P21/c ZrO₂ with 18.8% of the cations replaced by Al, charge-balanced by O vacancies at 4.69% site concentration, relaxed lattice parameters and positions (zero stress), one Zr₂₆Al₆O₆₁ SQS, no configurational averaging by r²SCAN+rVV10 → direction-averaged clamped-strain static permittivity 19.4, smallest principal component of the clamped static dielectric tensor 17.3, intermediate principal value of the clamped static dielectric tensor 19.8, ε_max^S (static, largest principal value) 21.2
dissociation of adsorbed Si₂H₆ into adsorbed SiH₃SiH₂ and adsorbed H on the Ru/Si-terminated (110) surface of CsCl-type RuSi by harmonic transition-state theory on optB88-vdW//rev-vdW-DF2 (remark: the same calculation in rev-vdW-DF2 missed its lab check on barriers; an adsorbate has partly split; it probably has a faster way to split) → log10(k1/s⁻¹), forward step, T = 200 °C 9.1, log10(k1/s⁻¹), forward step, T = 300 °C 10.0, log10(k1/s⁻¹), forward step, T = 400 °C 10.7
bixbyite In₂O₃ (Ia3̄, no. 206), In-site Cr, charge +1, spin 1, on the In site with 6 O at a mean 2.19 Å, about C2 symmetry, nucleus: Cr with 6 O at 1.90 to 2.12 Å, part of the defect and with the most spin by PBEsol on HSE06 geometries (remark: transition-metal guests' couplings missed their lab check; the orbital term is left out, and may be large) → ⁵³Cr isotropic HFCC a_iso 26.2 MHz, b(⁵³Cr) (hyperfine convention A∥ = a_iso + 2b) -6.72 MHz
CNH adsorbate on NiSi₂(111), Si-terminated by rev-vdW-DF2 → net charge of the adsorbed species by Bader analysis -1.89 e, ΔΦ upon adsorption (1 adsorbate per 1.15 nm²) -0.24 eV, highest adsorbate normal-mode frequency (harmonic approximation) 3421 1/cm
amorphous In-Ga-Zn-O (In:Ga:Zn = 5:1:3), O atom (bonded to 1 In, 1 Ga and 1 Zn; 3.90 Å from the defect) at an O vacancy (charge +2; the missing O was bonded to 3 In; nearest metals In at 2.1 Å, In at 2.4 Å, In at 2.5 Å, Ga at 3.1 Å and Zn at 3.5 Å) by HSE06 on r²SCAN geometries (remark: such values missed their lab check; a learned potential made the glass) → oxygen-17 quadrupolar coupling C_Q 6.02 MHz
amorphous In-Zn mixed oxide with a molar In-to-Zn ratio of 2:1, In atom (bonded to 5 O; to 4 O without the defect; 3.57 Å from the defect) at an O vacancy (charge +2; the missing O was bonded to 3 In; nearest metals In at 2.2 Å, In at 2.2 Å, In at 2.8 Å, In at 3.3 Å and In at 3.6 Å) by r²SCAN (remark: such values missed their lab check, which had only other elements; a learned potential made the glass; includes a lasting rearrangement of the glass) → ¹¹⁵In nuclear quadrupole coupling constant (C_Q) -218 MHz, asymmetry parameter of the nuclear quadrupole interaction 0.71
hydroxylated monoclinic ZrO₂ (1̄11) facet with 4.5 μ-OH groups per nm², reacted HCl (split into Cl (on Zr) and H (on O)), surface coverage 0.75 nm⁻² by r²SCAN on r²SCAN+rVV10 geometries (remark: other products may be lower) → adsorbate-induced vacuum level shift relative to the adsorbate-free surface 0.31 eV
TiAl (P4/mmm), F trapped at a vacancy of Al, F next to 4 Ti, including the vacancy's formation, F taken from F2 gas, removed Al referred to the pure element by RPBE on rescaled r²SCAN geometries (remark: not checked against measurements; run without spin, though r2SCAN would give the crystal moments) → E_sol (no ZPE) -0.67 eV, zero-point-corrected dissolution energy (zero-point term from r²SCAN) -0.64 eV
Bi-doped 3C-SiC (F-43m) with 3.12% of the C sites substituted (1.5×10²¹ cm⁻³), neutral dopants in a periodic supercell, undoped r2SCAN lattice parameters, without SOC by HSE06 on r²SCAN geometries (remark: not checked against measurements; the valence band edge is ill-defined) → calculated mean energy of the in-gap dopant band (VBM = 0) 0.52 eV, calculated E_min − E_VBM for the impurity band in the gap 0.28 eV, calculated E_max(in-gap impurity band) − Ev 0.66 eV, occupancy of the in-gap impurity band 100 %, Bi character of the in-gap impurity band 28 %, weight on the first coordination shell of Bi of the impurity band (IB) within the bandgap 14 %
a-InGaZnO₄ obtained at a quenching rate of 3 K ps⁻¹, O atom (bonded to 2 Ga and 1 Zn; 3.24 Å from the defect) at an O vacancy holding one H (charge -1; as H on metal; the missing O was bonded to 1 In, 1 Ga and 2 Zn; nearest metals Ga at 1.7 Å, Zn at 1.9 Å, In at 2.4 Å, Zn at 2.5 Å and Ga at 3.5 Å) by r²SCAN (remark: not checked against measurements; a learned potential made the glass; it may ionize in a larger cell; metals trap two of the electrons, and in HSE06 such forms are almost never as stable as charge +1; without the cell's charged background, about 0.2 eV higher per unit of positive charge; with the core hole its sign may differ) → initial-state contribution to the O 1s binding energy shift from the average over O atoms in the defect-free film -0.46 eV, change in the atom's initial-state O 1s binding energy on introducing the defect -0.32 eV
pristine Ru(0001), (cyclopentadienyl)tris(dimethylamido)hafnium adsorbed on a full inhibitor layer of iodoethane (bound by EtI → C2H4* + I* + ½ H2; 2.5 per nm²), less one molecule per cell,, 1.57 nm² supercell by transition-state theory on optB88-vdW//r²SCAN+rVV10 (remark: not checked against measurements; with estimated vibrations) → Arrhenius activation energy of molecular desorption at 250 °C 1.90 eV, log10 of the rate coefficient for molecular desorption in s⁻¹ at 150 °C 1.3, log10 of the rate coefficient for molecular desorption in s⁻¹ at 250 °C 5.6, log10 of the rate coefficient for molecular desorption in s⁻¹ at 350 °C 8.5
the reactant complex of the gas-phase ligand exchange IrF6 + BCl3 → IrClF5 + BCl2F, quartet by ωB97M-V//ωB97X-D3(BJ) (remark: not checked against measurements; strong spin-orbit coupling is left out) → H − H(separated reactants) at 298 K 9.2 kJ/mol